Calculations on N on the O site (site 2 of 2) in Ba1 Na1 O6 Ta2 (C2/m) (substitution level 1/18) with MACE-MPA-0 (machine-learned potential) yield a substitution energy of 2.59 eV.

Calculations on Fe substituting for Cu in chalcopyrite CuGaTe2 (I-42d) (1 in 8) with SevenNet-0 (machine-learned potential) yield a substitution energy of 0.86 eV.

With r2SCAN+rVV10, we obtain for Li on the Cu site in Cu1 O3 Si1 (Pmma) (substitution level 1/8) (remark: not the ground state) a substitution energy of -1.76 eV.

With rMS-RPBEl, we obtain for Pd on the Ge site in D019 Fe₃Ge (substitution level 1/6) (remark: doubtful: it includes the strain energy of another functional's geometry) a substitution energy of 0.91 eV.